{"formula": "VTiC", "sg": "#160", "xc": "DFT-PBEsol", "lowest ω_opt(Γ) (< 0 if imaginary) [cm⁻¹]": 260.2}
{"formula": "TaBe2", "sg": "Fd-3m", "xc": "DFT-PBEsol", "lowest ω_opt(Γ) (< 0 if imaginary) [cm⁻¹]": 172.3, "electron-phonon coupling constant λ": 0.336, "average distance an electron travels between collisions at 300 K [nm]": 4.745}